Calculated properties

According to DFT (r2SCAN), WMo2C3 [P-6m2] has a density of states within about 0.2 eV of the Fermi level of 0.181 states/eV per atom.
At the PBE+D3(BJ) level, the In-Sr compound In3Sr [P63/mmc] (remark: doubtful) shows a density of states within about 0.2 eV of the Fermi level of 0.480 states/eV per atom.
According to DFT (r2SCAN), a (001) film of VNi2 (about 8 Å thick, with Pt for the outermost Ni) has a density of states within about 0.2 eV of the Fermi level of 1.020 states/eV per atom.
At the DFT (PBE) level, a (001)-oriented surface of Fe-Co-Ni compound Fe2CoNi [Cmcm] (6.2 Å film) shows a density of states within about 0.2 eV of the Fermi level of 0.879 states/eV per atom, a spin polarisation near the Fermi level of -59.59 % and a largest spin moment on one atom of 2.917 μB.
At the DFT (PBE) level, WC-type NbN(11-20) (7.3 Å film) shows a density of states within about 0.2 eV of the Fermi level of 0.560 states/eV per atom.
At the r2SCAN+SOC level, a (11-20) surface slab of Ta2CS (about 8 Å thick (on the ordered crystal's own axes)) shows a density of states within about 0.2 eV of the Fermi level of 0.433 states/eV per atom.
According to vdW-DF-cx, a (100)-oriented surface of yttrium iron boride (YFe2B2) [I4/mmm] (5.4 Å film) has a density of states within about 0.2 eV of the Fermi level of 0.669 states/eV per atom, a spin polarisation near the Fermi level of -34.74 % and a largest spin moment on one atom of 1.678 μB.
At the DFT (PBE) level, a (110)-oriented surface of silver selenide (AgSe) [F-43m] (10.5 Å film) shows a density of states within about 0.2 eV of the Fermi level of 0.928 states/eV per atom.
According to DFT (r2SCAN), a free-standing 2D crystal of tantalum molybdenum selenide (TaMoSe4) [Cm] (1 layer) has a density of states within about 0.2 eV of the Fermi level of 0.546 states/eV per atom.
According to DFT-LDA, β1-ZnNi(110) [P4/mmm] (5.7 Å film) has a density of states within about 0.2 eV of the Fermi level of 0.515 states/eV per atom.
At the DFT-LDA level, a (10-10)-oriented surface of cobalt silver antimonide (CoAgSb2) [P-3m1] (7.0 Å film) shows a density of states within about 0.2 eV of the Fermi level of 0.743 states/eV per atom.
According to DFT (PBEsol), B31 RhGe(001) (16.1 Å film) has a density of states within about 0.2 eV of the Fermi level of 0.425 states/eV per atom.
According to DFT-LDA, B1 ZrN(001) (13.7 Å film) has a density of states within about 0.2 eV of the Fermi level of 0.308 states/eV per atom.
According to DFT (PBEsol), the (110) surface of FePtNi2 [Pmmm] (4.2 Å film) has a density of states within about 0.2 eV of the Fermi level of 1.066 states/eV per atom, a spin polarisation near the Fermi level of -58.11 % and a largest spin moment on one atom of 2.984 μB.
At the DFT (PBEsol) level, a (110)-oriented surface of Pt-Ag-Cu-Zn compound PtAgCuZn [Pmm2] (4.5 Å film) shows a density of states within about 0.2 eV of the Fermi level of 0.387 states/eV per atom.
At the DFT-LDA level, Pt2SSe3 [Pm] shows a density of states within about 0.2 eV of the Fermi level of 0.203 states/eV per atom.
According to revPBE, a (10-10)-oriented surface of Mn-Ir compound Mn3Ir [P63/mmc] (13.3 Å film) (remark: doubtful) has a density of states within about 0.2 eV of the Fermi level of 0.982 states/eV per atom.
According to revPBE, a (110)-oriented surface of W-Co-Ni compound W2CoNi [Pmmm] (10.9 Å film) has a density of states within about 0.2 eV of the Fermi level of 0.935 states/eV per atom.
At the DFT (r2SCAN) level, a (001)-oriented surface of barium iridium oxide (Ba2IrO4) [I4/mmm] (19.6 Å film) shows a density of states within about 0.2 eV of the Fermi level of 0.498 states/eV per atom.
At the DFT (PBEsol) level, a (0001) surface slab of Pb (about 15 Å thick, with Sn for the outermost Pb) shows a density of states within about 0.2 eV of the Fermi level of 0.650 states/eV per atom.
At the DFT (PBE) level, the (010) surface of CoPtNi [Imm2] (5.4 Å film) (remark: doubtful) shows a density of states within about 0.2 eV of the Fermi level of 1.862 states/eV per atom and a spin polarisation near the Fermi level of -23.86 %.
According to DFT (PBEsol), a (0001) surface slab of Th-Cd compound ThCd3 (about 10 Å thick) has a density of states within about 0.2 eV of the Fermi level of 0.691 states/eV per atom.
At the PBEsol+D3(BJ) level, GaIn2SeS3 [P3m1] shows a density of states within about 0.2 eV of the Fermi level of 0.410 states/eV per atom.
According to DFT (r2SCAN), a (100)-oriented surface of molybdenum cobalt boride (MoCo2B4) [Immm] (7.6 Å film) has a density of states within about 0.2 eV of the Fermi level of 0.484 states/eV per atom.